First-principles data

compound	symmetry	functional	calculated minimum direct band gap [eV]
monoclinic Y2Sc2AlN5	Cm	DFT (PBE)	0.928